Calculated properties

Calculations on Ti3IrN [Pm-3m] with r2SCAN meta-GGA yield a nearest neighbours (Ti–N) of 2.03 Å and a nearest neighbours (Ti–Ir) of 2.88 Å.
Calculations on monoclinic Na3Pu2Cl8 [C2/m] with r2SCAN+rVV10 yield a nearest neighbours (Na–Cl) of 2.69 Å and a nearest neighbours (Pu–Cl) of 2.75 Å.
With r2SCAN+rVV10, we obtain for monoclinic TlAg2RuCl8 [P2/m] a nearest neighbours (Ru–Cl) of 2.35 Å, a nearest neighbours (Tl–Cl) of 2.57 Å and a nearest neighbours (Ag–Cl) of 2.64 Å.
With r2SCAN meta-GGA, we obtain for orthorhombic LaZn2Al5 [Immm] a nearest neighbours (Zn–Al) of 2.51 Å and a nearest neighbours (La–Zn) of 3.20 Å.
With r2SCAN meta-GGA, we obtain for tetragonal Ba2SrIn [P4/mmm] a nearest neighbours (Ba–In) of 3.64 Å and a nearest neighbours (Sr–Sr) of 4.34 Å.
With r2SCAN+rVV10, we obtain for orthorhombic Ag2Te2S5 [Ima2] a nearest neighbours (Te–S) of 2.33 Å and a nearest neighbours (Ag–S) of 2.46 Å.
With r2SCAN+rVV10, we obtain for tetragonal TaCl4F [I-4] a nearest neighbours (Ta–F) of 2.07 Å and a nearest neighbours (Ta–Cl) of 2.25 Å.
Calculations on monoclinic Ba2TeO5 [C2] with r2SCAN meta-GGA yield a nearest neighbours (Te–O) of 1.85 Å and a nearest neighbours (Ba–O) of 2.64 Å.
Calculations on monoclinic KMnGa2(PO4)3·2H2O [C2/c] with r2SCAN+U yield a nearest neighbours (H–O) of 0.98 Å, a nearest neighbours (P–O) of 1.51 Å, a nearest neighbours (Ga–O) of 1.84 Å, a nearest neighbours (Mn–O) of 2.07 Å and a nearest neighbours (K–O) of 2.90 Å.
With r2SCAN meta-GGA, we obtain for orthorhombic Ba3Mg2Zn3 [Cmcm] a nearest neighbours (Mg–Zn) of 2.83 Å and a nearest neighbours (Ba–Zn) of 3.37 Å.
Calculations on monoclinic Ba2NiMnClF7 [P2_1/m] with r2SCAN+U yield a nearest neighbours (Ni–F) of 1.99 Å, a nearest neighbours (Mn–F) of 2.06 Å, a nearest neighbours (Ni–Cl) of 2.47 Å and a nearest neighbours (Ba–F) of 2.64 Å.
With r2SCAN meta-GGA, we obtain for tetragonal Sc4PtAl3 [P4/mmm] a nearest neighbours (Sc–Pt) of 2.84 Å and a nearest neighbours (Sc–Al) of 2.92 Å.
With r2SCAN+U, we obtain for monoclinic MnSn(PO4)2 [P2_1/m] a nearest neighbours (P–O) of 1.49 Å, a nearest neighbours (Sn–O) of 2.00 Å and a nearest neighbours (Mn–O) of 2.06 Å.
Calculations on orthorhombic Cs2BeHfS4 [Fddd] with r2SCAN+rVV10 yield a nearest neighbours (Be–S) of 2.18 Å, a nearest neighbours (Hf–S) of 2.36 Å and a nearest neighbours (Cs–S) of 3.54 Å.
Calculations on La8Po3O8Se [P4/mmm] with r2SCAN meta-GGA yield a nearest neighbours (La–O) of 2.39 Å, a nearest neighbours (La–Se) of 3.51 Å and a nearest neighbours (La–Po) of 3.63 Å.
With r2SCAN meta-GGA, we obtain for tetragonal Y2NiPdC [P4/mmm] a nearest neighbours (Ni–C) of 1.80 Å, a nearest neighbours (Y–C) of 2.48 Å and a nearest neighbours (Y–Pd) of 3.07 Å.
With r2SCAN+rVV10, we obtain for triclinic C10H13NO3 [P-1] a nearest neighbours (H–O) of 0.98 Å, a nearest neighbours (C–H) of 1.08 Å, a nearest neighbours (O–N) of 1.32 Å, a nearest neighbours (C–N) of 1.33 Å and a nearest neighbours (C–C) of 1.38 Å.
Calculations on orthorhombic Nd3InS6 [Pnnm] with r2SCAN meta-GGA yield a nearest neighbours (In–S) of 2.46 Å and a nearest neighbours (Nd–S) of 2.82 Å.
With r2SCAN+rVV10, we obtain for tetragonal PdMo(NH3)4O4 [I4_1/amd] a nearest neighbours (N–H) of 1.03 Å, a nearest neighbours (Mo–O) of 1.77 Å and a nearest neighbours (Pd–N) of 2.04 Å.
Calculations on tetragonal CaZr4Ru5 [P4/mmm] with r2SCAN meta-GGA yield a nearest neighbours (Zr–Ru) of 2.70 Å and a nearest neighbours (Ca–Ru) of 3.06 Å.
Calculations on monoclinic Pt2RhSe6 [C2/m] with r2SCAN+rVV10 yield a nearest neighbours (Rh–Se) of 2.47 Å and a nearest neighbours (Pt–Se) of 2.51 Å.
With r2SCAN meta-GGA, we obtain for trigonal BaNbTeO6 [P-31c] a nearest neighbours (Nb–O) of 2.01 Å, a nearest neighbours (Te–O) of 2.02 Å and a nearest neighbours (Ba–O) of 2.75 Å.
With r2SCAN meta-GGA, we obtain for Mg5AgZn4 [P4/mmm] a nearest neighbours (Mg–Zn) of 2.82 Å and a nearest neighbours (Mg–Ag) of 2.85 Å.
Calculations on orthorhombic HgZnNi2F8 [Cmmm] with r2SCAN+U yield a nearest neighbours (Ni–F) of 1.98 Å, a nearest neighbours (Zn–F) of 2.01 Å and a nearest neighbours (Hg–F) of 2.24 Å.
With r2SCAN meta-GGA, we obtain for tetragonal PaCu4Si3 [P4/mmm] a nearest neighbours (Si–Si) of 2.30 Å, a nearest neighbours (Cu–Si) of 2.37 Å and a nearest neighbours (Pa–Si) of 3.04 Å.
Calculations on monoclinic Li3Rh2PaS6 [C2/m] with r2SCAN meta-GGA yield a nearest neighbours (Rh–S) of 2.46 Å, a nearest neighbours (Li–S) of 2.50 Å and a nearest neighbours (Pa–S) of 2.66 Å.
With r2SCAN meta-GGA, we obtain for Ti2RhCu [I4/mmm] a nearest neighbours (Ti–Cu) of 2.62 Å and a nearest neighbours (Ti–Rh) of 2.66 Å.
With r2SCAN meta-GGA, we obtain for hexagonal SrCaPt8B2 [P6/mmm] a nearest neighbours (Pt–B) of 2.17 Å, a nearest neighbours (Pt–Pt) of 2.75 Å, a nearest neighbours (Ca–Pt) of 3.12 Å and a nearest neighbours (Sr–Pt) of 3.18 Å.
With r2SCAN+rVV10, we obtain for LiSr2PaS5 [Cmc21] a nearest neighbours (Li–S) of 2.32 Å, a nearest neighbours (Pa–S) of 2.52 Å and a nearest neighbours (Sr–S) of 2.89 Å.
Calculations on tetragonal Cu2PdAlSe4 [I-42m] with r2SCAN meta-GGA yield a nearest neighbours (Cu–Se) of 2.38 Å, a nearest neighbours (Al–Se) of 2.40 Å and a nearest neighbours (Pd–Se) of 2.48 Å.
With r2SCAN meta-GGA, we obtain for orthorhombic Ti3Nb3Si4 [Amm2] a nearest neighbours (Si–Si) of 2.38 Å, a nearest neighbours (Ti–Si) of 2.55 Å and a nearest neighbours (Nb–Si) of 2.57 Å.
Calculations on tetragonal HfTiIr4Zn2 [P4/mmm] with r2SCAN meta-GGA yield a nearest neighbours (Ir–Zn) of 2.64 Å, a nearest neighbours (Ti–Ir) of 2.64 Å and a nearest neighbours (Hf–Ir) of 2.71 Å.